DFT results

NbRu2Al (Fm-3m), Ge substituting for Al, 1 in 8 | r2SCAN meta-GGA | density of states within about 0.4 eV of the Fermi energy 0.309 states/eV per atom